Computed values

When Al₂Pd in Fm-3m, No. 225 is calculated with r²SCAN, the average volume per atom is 17 Å³/atom.
We ran HSE on RuIn₃₁O₃₂ in I4mm, No. 107 and found that its theoretical band gap Eg is 1.2 eV.
When Ta₂Sr₄O₉ in P-3c1, No. 165 is calculated with r²SCAN, the electronic contribution to the dielectric constant from r2SCAN is 3.55.
We ran r2SCAN+rVV10 on PbCaTe₂ in R-3m, No. 166 and found that its bulk modulus is 43 GPa.
When Ba₃OTe₂ in P4/nmm, No. 129 is calculated with r2SCAN+rVV10, the shear modulus μ is 17 GPa and the E is 45 GPa.
When V6AuSi in Pm-3 is calculated with r2SCAN+rVV10 (remark: the magnetic order is undecided), the magnetic moment is 0.4 μB/atom.
When the B2 ZnTi(2 2 1) surface in Pm-3m, No. 221 is calculated with r²SCAN, the work function is 3.9 eV.
We ran r²SCAN on Hf₂₃ZnN₁₂ in Pmm2, No. 25 and found that its magnetic moment is 0.0 μB/atom.
When NaTlBaO3 in C2/c is calculated with r²SCAN, the average volume per atom is 16 Å³/atom.
When Pd₅Ni₇ in C2/m, No. 12 is calculated with r²SCAN, the average volume per atom is 13 Å³/atom.
When VNaTeO₆ in P-31c, No. 163 is calculated with r²SCAN, the average volume per atom is 13 Å³/atom.
We ran r²SCAN on the Ag₃NSeO₃(10-11) surface in R3c, No. 161 and found that its surface energy σ is 0.5 J m⁻².